Crystal; Case; Theory; Remark; Result
reaction POF3* → PF3* + O* on Ir(111) precovered with 2.9 PF3 per nm²; 1.03 nm² of surface per periodic cell; harmonic transition-state theory on rev-vdW-DF2; "this method missed its lab check on clean surfaces' barriers; any barrier to entering the layer is left out"; log10 γ (reaction probability per gas-phase collision with the surface, no blocking by the layer, 300 °C) -0.5
CH2CHCHCO* + O* → CHCHCHCO* + OH* on Rh(211); -; rev-vdW-DF2; this method missed its lab check; ΔE‡ from the separately adsorbed reactants 1.25 eV
Ta(110) with 0.8 Cl per nm² on its terrace; etch step *TaCl4 + *Cl → TaCl5(g) (the Ta is an adatom, and takes Cl from the terrace), 1.23 nm² cell; r²SCAN+rVV10; the initial surface has a lower form; ZPE correction to the reaction energy with products fully separated -0.01 eV
Ru at the Σ3 (112) coherent twin (symmetric tilt about [1-10]) in bcc Mo; substitutional at Mo site, 1.37 solute atoms/nm²; LAK + Landauer transport; "the same calculation in r2SCAN missed its lab check on pure metals' clean boundaries; may not be converged"; "solute contribution to the specific grain boundary resistance 0.003 fΩ m²; resistance-area product 0.679 fΩ m²; average probability of electron reflection 43.9 %; Landauer conductance divided by cross-sectional area 0.6467 ×10¹⁵ S/m²"